formula  space group  method  result
Sc4CoPdCu2  R-3m  r2SCAN  maximum ρλ over the transport axes 23.1 ×10⁻¹⁶ Ω m²
Ni2GaGe  P21  r2SCAN  maximum ρλ over the transport axes 16.9 ×10⁻¹⁶ Ω m²
Rh2YGe  P63/mmc, No. 194  r2SCAN  maximum ρλ over the transport axes 68.5 ×10⁻¹⁶ Ω m²
In5MgSc2  Amm2, No. 38  r2SCAN  maximum ρλ over the transport axes 19.0 ×10⁻¹⁶ Ω m²
Ru3CrNb4  P4/mmm, No. 123  r2SCAN  maximum ρλ over the transport axes 15.2 ×10⁻¹⁶ Ω m²; spin polarisation of the current -3 %
AlGa2  Cmmm, No. 65  r2SCAN  maximum ρλ over the transport axes 6.12 ×10⁻¹⁶ Ω m²
Ga4Au2Na  Pnma, No. 62  r2SCAN  maximum ρλ over the transport axes 32.1 ×10⁻¹⁶ Ω m²
Cu3Ca2Si  P63/mmc, No. 194  r2SCAN  maximum ρλ over the transport axes 20.1 ×10⁻¹⁶ Ω m²
Ag4In3Sn  Pmm2  r2SCAN  maximum ρλ over the transport axes 19.0 ×10⁻¹⁶ Ω m²
Ag2Rh2La3Ge4  Immm, No. 71  r2SCAN  maximum ρλ over the transport axes 24.3 ×10⁻¹⁶ Ω m²
ScGeSe  P4/nmm  r2SCAN  maximum ρλ over the transport axes 123 ×10⁻¹⁶ Ω m²
AlBaGe  P63/mmc, No. 194  r2SCAN  maximum ρλ over the transport axes 54.0 ×10⁻¹⁶ Ω m²